Calculated properties

Q: What does PBEsol give for LiCu2TaSe2S2 in P2 (remark: doubtful)?
A: The conduction-band effective mass is 0.96 m₀.